Computed values

formula & symmetry & case & theory & bulk elastic modulus [GPa] \\
\hline
Ra$_2$AuBi & Fm$\bar{3}$m, #225 & - & r2SCAN+rVV10 & 32 \\
cesium hexachlororhenate (Cs$_2$ReCl$_6$) & Fm$\bar{3}$m, #225 & - & r2SCAN+rVV10 & 16 \\
Mg$_3$Sn$_{13}$ & Im$\bar{3}$m, #229 & - & DFT (PBE) & 47 \\
Ti$_2$MoIr$_3$Ga$_3$ & P6$_3$/mmc, #194 & spin-restricted & DFT (PBE) & 191 \\
NiRu$_3$Os$_2$Ir$_2$ & Cmmm, #65 & - & DFT (PBE) & 326 \\
CaMg & Pm$\bar{3}$m, #221 & spin-restricted & DFT (PBE) & 25 \\
Eu2IBrF2 & P4mm & - & r2SCAN+rVV10 & 37 \\
CuSiO$_2$F$_2$ & Cmcm, #63 & - & r2SCAN+rVV10 & 72 \\